The initial uptake of (cyclopentadienyl)trimethoxohafnium after the inhibitor acetic acid (100 Pa; a layer with a one-molecule gap in each cell wherever it stays) on clean W(110) vs. a-Si3N4, σ(NH2) = 4.3 nm⁻², σ(NH) = 4.3 nm⁻² (precursor at 10 Pa) was studied in transition-state theory on r2SCAN+rVV10 (no better than guessing on published processes) (remark: this method missed its lab check on sticking probabilities; first steps on ideal surfaces, not a film's selectivity; one patch of a glass that a learned potential made; the slab has a lower form; this approach missed its lab check on selectivity; uptake on Si3N4 may be too low; uptake on W(110) may be too low), where its log10[uptake rate on W(110) / uptake rate on Si3N4] at 150 °C equals -15.4, its log10[uptake rate on W(110) / uptake rate on Si3N4] at 250 °C equals -12.6 and its log10[uptake rate on W(110) / uptake rate on Si3N4] at 350 °C equals -10.7.